Computed values

AgBr2F4Pt in C2/m; r2SCAN meta-GGA; electrons per atom (filled shells, F 2p): 5.6; band centre from the Fermi level (filled shells, F 2p): -3.81 eV